Calculated properties

Cd8S3SeTe4 [P3m1, trigonal] | r2SCAN | calculated band gap 0.52 eV
TiHf2N [P6_3/mmc, hexagonal] | HSE06 | calculated band gap 0.00 eV
In6P2AsSb3 [P3m1, trigonal] | mTASK | calculated band gap 0.00 eV
CaMg2Bi2 [P-3m1] | vdW-DF3-opt2 | calculated band gap 0.58 eV
Ca2In4SO7 [R3m] | DSH+SOC | calculated band gap 3.61 eV
Mg3CdS4 [P-43m], -2.25% uniaxial strain along [001] | HSE06 | calculated band gap 3.71 eV
Ru2RhNi [P2/m] | HSE06 | calculated band gap 0.00 eV
AgF2H [P6_3/mmc, hexagonal], +3% shear strain between [1-100] and [0001] | RS-DDH | calculated band gap 6.16 eV